Computed values

Within PBEsol, GaAl2N3 (P-3m1, no. 164) (under biaxial strain of +3.6% in the (10-10) plane) is found to have a cell volume per atom of 9 Å³ per atom. Within r2SCAN, Ge3SiO8 (R-3) is found to have an a of 6.509 angstrom, a cell length c of 8.148 angstrom, a ρ of 6.232 g/cm3, an average nearest-neighbor distance of 1.844 angstrom, a shortest Ge nearest-neighbour distance of 1.884 angstrom and a distance from germanium to the furthest atom in its first coordination sphere of 1.950 angstrom. SnZnS2 (Pm) was studied in rVV10, where its shortest Sn nearest-neighbour distance equals 2.676 angstrom and its distance from tin to the furthest atom in its first coordination sphere equals 2.701 angstrom. MnZnO2 (P3m1, no. 156) was studied in rigid-ion Morse (force field) (remark: not the ground state), where its cell volume per atom equals 13 Å³ per atom. Within r2SCAN, ZrGeO4 (zirconium germanate) (Pmn2_1, no. 31) (under biaxial strain of +1.5% in the (100) plane) is found to have an a of 3.064 angstrom, a length of lattice vector b of 9.473 angstrom, a cell length c of 4.682 angstrom, a ρ of 5.568 g/cm3, an average nearest-neighbor distance of 1.958 angstrom and a shortest Zr nearest-neighbour distance of 2.047 angstrom. rock-salt titanium nitride (Fm-3m, no. 225) (+1.5% strain along [110], no Poisson relaxation) was studied in PBEsol, where its min. optical phonon freq. at Γ (imag. as negative) equals 508.4 1/cm. Within SCAN, In7N2P3As2 (Imm2) (remark: doubtful: it includes the strain energy of another functional's geometry) is found to have a formation energy from the elements of -0.1 eV/atom. Within MACE-MPA-0 (machine-learned potential), RuPdGeSi (P4mm, no. 99) is found to have a formation energy from the elements of -0.4 eV/atom. Fe2Co6NiSi3 (I4/mmm, no. 139) was studied in MACE-MPA-0 (machine-learned potential) (remark: without LO-TO splitting), where its ω_max(Γ) equals 321 1/cm. Within PBEsol, NaCoZr2F11 (C2/m, no. 12) (+1% [010] uniaxial strain) is found to have a maximum local spin moment of 2.564 Bohr magnetons and an applied uniaxial stress (σ > 0 for tension) of 1.250 GPa. Within PBE, ordered Sc0.75Al0.25N (Pm, no. 6) (under biaxial strain of -2% in the (010) plane) is found to have an elastic strain energy of 6.036 meV per atom and a mean biaxial stress (tension positive) of -3.588 GPa. Within HSE03, O3-NaScO2 (R-3m) (+3% biaxial strain in the (0001) plane) is found to have a calculated band-gap energy of 5.5 eV. Within vdW-DF-cx, AlB3As4 (Imm2) (remark: doubtful) is found to have a density of states within about 0.2 eV of the Fermi energy of 0.059 states/eV per atom. BaAgBi (P63/mmc) was studied in optB88-vdW, where its min. optical phonon freq. at Γ (imag. as negative) equals 15.16 1/cm. Within PBE, MgCdZnO3 (P3m1, no. 156) (+1.5% [1-100] uniaxial strain) is found to have an a of 3.168 angstrom, a cell length c of 7.771 angstrom, a ρ of 6.214 g/cm3, an average nearest-neighbor distance of 2.186 angstrom, a shortest Mg nearest-neighbour distance of 2.145 angstrom and a distance from magnesium to the furthest atom in its first coordination sphere of 2.184 angstrom. ordered Hf0.5Ti0.5O2 (P4/mmm, no. 123) was studied in HSE06, where its calculated E_g^dir equals 2.984 eV. Within PBEsol, Na3CaYSe4 (P-43m, no. 215) is found to have a reciprocal of the direction-averaged inverse hole effective mass of 1.129 mₑ, a shear modulus (VRH average) of 9.34 GPa, an E_Hill of 25.77 GPa, an elastic stiffness coefficient c11 of 48.78 GPa and an elastic stiffness coefficient c12 of 29.27 GPa. Within GLLB-SC, Al8AsP3Sb4 (R3m, no. 160) (1.5 GPa) is found to have a calculated E_g^dir of 1.003 eV. Within PBEsol, TaZrCN (R3m, no. 160) is found to have a ρ of 10.81 g/cm3, an average nearest-neighbor distance of 2.224 angstrom, an a of 3.181 angstrom, a cell length c of 15.68 angstrom and an average of the 6 shortest interatomic distances from the Zr site of 2.293 angstrom. BaAl4 (I4/mmm, no. 139) (6 GPa) was studied in PET-OMat-S (machine-learned potential), where its min. optical phonon freq. at Γ (imag. as negative) equals 93.59 1/cm. NbMoN2 (P3m1) (at 2 GPa) was studied in PBEsol, where its density of states within about 0.2 eV of the Fermi energy equals 0.605 states/eV per atom. Within PBE, ordered Sn0.5Ge0.5 (P6_3mc, no. 186) is found to have a cell volume per atom of 30 Å³ per atom. Within PBE, Rb4CuPBr3 (P-6m2) (at 2 GPa) is found to have a net magnetization of 0.0 μ_B/atom. ScInAl4N6 (Cm, no. 8) (under biaxial strain of +1.5% in the (001) plane) was studied in PBE, where its electron effective mass m* equals 0.30 mₑ. Within Stillinger-Weber (force field), CdZnSeTe (R3m, no. 160) (biaxially strained by -3.6% in the (10-10) plane, cell otherwise fixed) (remark: without LO-TO splitting) is found to have an ω_max(Γ) of 316 1/cm. An ultrathin sheet of HfSnTe4 was studied in MS2, where its density of states within about 0.2 eV of the Fermi energy equals 0.301 states/eV per atom. ZrNb5CN5 (P3m1) (+3% uniaxial strain along [11-20]) was studied in r2SCAN, where its cell volume per atom equals 11 Å³ per atom. Experimentally, unstrained BaO2 (I4/mmm) has a refractive index of 1.775 (at 589 nm, middle principal value). Within PBEsol, tetragonal BaO2 (I4/mmm) (+1% uniaxial strain along [100]) is found to have a min. optical phonon freq. at Γ (imag. as negative) of 153.0 1/cm, an average electronic part of the relative permittivity of 3.670 and a directionally averaged long-wavelength refractive index of 1.916. Experimentally, unstrained Al2Se3 (wurtzite, P63mc) has a band gap of 3.1 eV (298 K). Al2Se3 (aluminum selenide) (R-3c, no. 167) (with the lattice vectors of Al2S3) was studied in GW (G₀W₀@PBE), where its calculated E_g^dir equals 2.895 eV. Within MACE-MPA-0+D3(BJ) (machine-learned potential), BaPbSn2O6 (Pmm2, no. 25) is found to have a formation energy from the elements of -2.0 eV/atom. Within PBE+D3(BJ), WNbS2Se2 (P3m1, no. 156) (under biaxial strain of -1.5% in the (0001) plane) is found to have an a of 3.237 angstrom, a cell length c of 12.40 angstrom, a ρ of 7.359 g/cm3, an average nearest-neighbor distance of 2.468 angstrom, a shortest S nearest-neighbour distance of 2.414 angstrom and a distance from sulfur to the furthest atom in its first coordination sphere of 2.435 angstrom. Within PBEsol, pyrochlore indium germanate (1.5 GPa) is found to have a min. optical phonon freq. at Γ (imag. as negative) of 60.55 1/cm, an average electronic part of the relative permittivity of 4.727, a directionally averaged long-wavelength refractive index of 2.174 and a signed birefringence (n_ε − n_ω) of 0.000.